Relaxed structures from a DFT study of the reaction CO2* → CO* + O* on Ni/Si-terminated NiSi(111) precovered with 8.6 CO per nm²

They can include metastable forms and reference structures, such as a clean host or a free molecule. Learned potentials proposed many of the starting structures, and made any amorphous part.

A slab (C10Ni42O10Si48), relaxed in rev-vdW-DF2 with the first 51 atoms held:
110
Lattice="12.2077 0 0 -3.6401 9.4845 0 0 0 25" pbc="T T F"
Si 10.925 0.632 6
Si 5.643 3.794 6
Si 0.36 6.955 6
Ni 10.224 2.833 6.214
Ni 4.942 5.995 6.214
Ni -0.341 9.156 6.214
Si 5.426 0.475 6.349
Si 0.144 3.637 6.349
Si 7.069 6.798 6.349
Si 1.746 1.488 6.425
Si 8.671 4.65 6.425
Si 3.389 7.811 6.425
Ni 3.874 2.291 6.56
Ni -1.409 5.453 6.56
Ni 5.516 8.614 6.56
Si 8.455 1.331 6.774
Si 3.172 4.492 6.774
Si -2.11 7.654 6.774
Ni 6.365 2.25 7.511
Ni 1.083 5.412 7.511
Ni 8.008 8.573 7.511
Ni -0.119 1.743 7.78
Ni 6.806 4.905 7.78
Ni 1.523 8.066 7.78
Si 9.998 2.662 8.517
Si 4.716 5.824 8.517
Si -0.567 8.985 8.517
Ni 2.372 1.702 8.731
Ni 9.297 4.863 8.731
Ni 4.015 8.025 8.731
Si 6.102 0.357 8.942
Si 4.499 2.505 8.866
Si 0.82 3.518 8.942
Si -0.783 5.667 8.866
Si 7.745 6.68 8.942
Si 6.142 8.828 8.866
Ni 8.229 1.16 9.077
Ni 2.947 4.321 9.077
Ni -2.336 7.483 9.077
Si 0.603 0.2 9.291
Si 7.528 3.361 9.291
Si 2.246 6.522 9.291
Ni 10.721 1.119 10.028
Ni 5.438 4.28 10.028
Ni 0.156 7.441 10.028
Ni 4.236 0.612 10.296
Ni -1.046 3.773 10.296
Ni 5.879 6.934 10.296
Si 2.147 1.531 11.033
Si 9.072 4.692 11.033
Si 3.789 7.854 11.033
Ni 6.708 0.564 11.19
Ni 1.447 3.71 11.208
Ni 8.313 6.903 11.28
Si -1.736 7.698 11.342
Si 8.847 1.384 11.387
Si 3.59 4.534 11.367
Si -0.042 5.552 11.441
Si 6.8 8.727 11.498
Ni 0.352 0.024 11.626
Si 5.203 2.36 11.573
Ni 7.31 3.159 11.555
Ni 2.048 6.342 11.646
Si 6.607 5.362 11.838
Si 1.34 8.565 11.847
Si -0.374 2.244 11.864
Ni 4.554 6.326 12.509
Ni 9.718 3.163 12.608
Ni -1.949 5.775 12.615
Ni -0.843 9.424 12.567
Ni 3.268 2.638 12.784
Ni 4.912 9.018 12.804
Si 6.492 0.417 13.529
Si 1.256 3.451 13.51
Si 8.11 6.658 13.634
Si 0.97 0.606 13.873
Si 7.732 3.502 13.864
Si 4.047 4.516 13.95
Ni 0.601 5.691 13.884
Si -1.016 7.464 13.877
Si 9.49 1.237 13.958
Si 2.77 6.647 14.002
Ni 7.408 8.912 13.955
Ni 5.511 2.591 14.127
Ni 6.326 5.272 14.207
Ni 1.056 8.418 14.203
Si 3.76 1.072 14.316
Ni -0.647 2.268 14.266
Si -1.439 4.419 14.275
Si 5.483 7.458 14.292
C 9.728 6.449 14.538
C 8.425 2.207 15.269
C 2.229 0.962 15.526
O 9.986 5.387 15.457
C 0.799 5.418 15.635
C 4.004 7.349 15.552
C 7.733 8.716 15.7
C 5.405 2.47 15.922
C 6.476 5.348 15.995
C 1.018 8.503 16.003
C -0.679 2.351 16.064
O 8.319 2.212 16.462
O 1.962 1.033 16.681
O 3.741 7.572 16.688
O 0.958 5.202 16.756
O 7.944 8.532 16.815
O 5.341 2.377 17.066
O 6.63 5.423 17.129
O 0.925 8.569 17.144
O -0.753 2.438 17.204
